First-principles data

chalcopyrite BCuS2, +0.8% biaxial strain in the (100) plane / HSE06 hybrid DFT / V/N: 14.2 Å³ per atom
ordered Hf0.5Zr0.5Nb2MoC3 [Pm, No. 6] / DFT (PBEsol) / V/N: 12.3 Å³ per atom
Ga4In3P3Sb4 [R3m, No. 160], +0.75% uniaxial strain along [0001] / HSE06 hybrid DFT / calculated band gap E_g: 0.00 eV
Cd3Ir2Sc3 [P-62m, No. 189] / MS-B86bl / ΔE_f: -0.55 eV/atom